[RPBE] 2H-WSe2 [P63/mmc], O on Se's site, 2H polytype, at the measured lattice, charge 0, C3v symmetry, local vibrational mode: the 3rd highest of 3, mostly of atoms other than the defect's O, in a phonon gap (remark: its lab check passed, but had no case like this): harmonic frequency ω = 152 cm^-1
[DFT (PBEsol)] single Cu atom adsorbed on the Rh(111) surface at 1/4 ML S coverage (remark: the added element's arrangement is assumed): adatom–Rh bond length (shortest) at the most stable site = 2.49 Å, vertical distance above the outermost atom of the clean surface, at the minimum-energy site = 0.31 Å, Bader partial charge at the energetically preferred site = 0.37 e, abs(μ_spin) on the adatom (Hirshfeld, lowest site) = 0.00 Bohr magnetons
[B2GP-PLYP-D3(BJ)//ωB97X-D3(BJ)] the gas-phase dissociative electron attachment e⁻ + GaCl2(NH2) → GaCl2 + NH2⁻ (remark: not checked against measurements): thermochemical threshold E_th(0 K) = 3.04 eV
[ωB97M-V//ωB97X-D3(BJ)] the gas-phase dissociation OsO⁻ → Os⁻ + O (remark: not checked against measurements): 0 K dissociation energy = 6.07 eV
[DFT (r2SCAN)] amorphous gallium-zinc oxide (1:5 Ga:Zn), Zn atom (bonded to 3 O; to 4 O without the defect; 2.42 Å from the defect) at an O vacancy (charge 0; the missing O was bonded to 1 Ga and 2 Zn; nearest metals Ga at 1.6 Å, Zn at 1.7 Å, Zn at 2.4 Å, Zn at 2.8 Å and Zn at 2.8 Å) (remark: not checked against measurements; a learned potential made the glass; with the core hole its sign may differ): Zn 1s BE shift (initial state only) vs. mean Zn BE of the defect-free film = 0.69 eV, initial-state contribution to the Zn 1s binding energy shift, referenced to the same atom with no defect present = 1.08 eV
[LAK on r²SCAN geometries] amorphous InGaZnO4, O atom (bonded to 1 In, 1 Ga and 1 Zn; 2.73 Å from the defect) at interstitial H (charge -1; as a hydroxyl; nearest metals Zn at 2.3 Å, Ga at 2.3 Å, Ga at 2.5 Å, Ga at 2.6 Å and Zn at 2.9 Å) (remark: such values missed their lab check; a learned potential made the glass; it may ionize in a larger cell; metals trap two of the electrons, and in HSE06 such forms are almost never as stable as charge +1): electric quadrupole coupling constant C_Q of the O-17 nucleus = -4.28 MHz
[DFT (r2SCAN)] iridium [Fm-3m, No. 225], Y on Ir's site at the top of the slip by 1/6[11-2] on (111): Bader charge on Y at the site closest to the fault plane = 1.64 e, nearest-neighbour distance of Y at the site closest to the fault plane = 2.738 Å, Bader charge of Y far from the fault = 1.62 e, distance between Y and its closest neighboring atom, far from the fault = 2.769 Å, relaxation volume far from the fault = 8.0 Å^3
[r²SCAN-D4//ωB97X-D3(BJ)] the gas-phase ion-pair formation e⁻ + dmamp → (CH3)2NCH2C(O)CH3⁺ + CH3⁻ + e⁻, parent molecule: 1-dimethylamino-2-methyl-2-propoxyl radical (remark: not checked against measurements): thermochemical threshold E_th(0 K) = 7.72 eV